Simulation summary

compound & space group & functional & remark & mean Fermi velocity [10⁵ m/s] \\
\hline
intermetallic CaAg$_2$In & Fm$\bar{3}$m & HISS & doubtful & 9.625 \\